When B1 CaS is calculated with HSE06, the ν_TO(Γ) is 225 cm⁻¹. In experiments on CaS (Fm-3m), the zone-centre TO phonon is 229 cm⁻¹.
We ran BLYP on rhombohedral TiCoO3 (R-3) (remark: the highest polar mode's) and found that its ν_TO(Γ) is 620 cm⁻¹.
We ran r²SCAN on HgTe (F-43m) and found that its ν_TO(Γ) is 101 cm⁻¹. In experiments on it, the zone-centre TO phonon is 116 cm⁻¹ (zincblende, 300 K).
When gahnite (Al2ZnO4) is calculated with r²SCAN+rVV10 (remark: the highest polar mode's), the ν_TO(Γ) is 663 cm⁻¹.